Computed values

At the SCAN+rVV10 level, Hf₂NbTi₂C₅ (No. 166) shows a D(E) averaged from about 0.4 eV below to about 0.4 eV above EF of 0.206 states/eV per atom.
According to DFT-LDA, CuSbSnS4 (Imma) has a D(E) averaged from about 0.4 eV below to about 0.4 eV above EF of 0.261 states/eV per atom.